First-principles data

At the DFT-r2SCAN level, Lu17MnAl6O36 (space group P1) shows a mass per unit volume of 8.51 g cm⁻³, a ΔE vs. competing phases of 50 meV/atom and a cohesive energy per atom of 6.96 eV atom⁻¹.
At the DFT-r2SCAN level, Mg3Pd7As4 (space group C2/m) shows a ΔEf of -0.52 eV atom⁻¹.
According to DFT-r2SCAN, the (101) face of orthorhombic BaLa2Te4 (barium lanthanum telluride) (space group Pnma, #62) has a surface energy of 0.49 J/m2.
According to DFT-r2SCAN, rhombohedral Li-Cu-Ga compound Li2CuGa2 (space group R-3m, #166) has a magnetic moment per atom of 0.00 Bohr magnetons per atom.
At the r2SCAN+rVV10 level, rhombohedral Y4AgSe3 (yttrium silver selenide) (space group R-3m, #166) shows a ΔEf of -1.58 eV atom⁻¹.
According to DFT-r2SCAN, rhombohedral Hf6ON (space group R-3, #148) has an elongation of the equilibrium crystal shape of 1, a flatness of the Wulff polyhedron of 1, an area-averaged γ of the equilibrium crystal shape (ECS) of 2.08 J/m2, an E_f of a 5 nm nanoparticle of -0.973 eV atom⁻¹ and a sphericity of the equilibrium crystal shape of 0.95.
At the DFT-r2SCAN level, the (100) face of CaFe2O4-type Rh2CdO4 shows a surface energy of 1.42 J/m2.
According to r2SCAN+rVV10, La3Pt4In7 (space group C2/m) has a bulk modulus (K) of 98 GPa, a modulus of elasticity in shear of 30 GPa and a Young's modulus of elasticity of 82 GPa.
At the DFT-r2SCAN level, orthorhombic Ti-Fe compound Ti3Fe (space group Immm, #71) shows a volume of 15.1 Å3/atom.
At the a fit to the RPA's screening (on r2SCAN's bands) level, coesite (SiO2) shows an inverse screening length of 1.43 Å⁻¹.
According to DFT-r2SCAN, an interstitial hydrogen atom in delta-Al3Pd2 has a binding energy for single-H insertion of -0.71 eV, an effective volume of one added hydrogen atom of 2.6 Å3 and a change in the cell's net magnetic moment due to a single hydrogen interstitial of 0.00 Bohr magnetons.
At the DFT-HSE06 level, monoclinic MgAg2GeO4 (space group Pc, #7) shows a computed minimum vertical gap between the valence and conduction bands of 2.31 eV.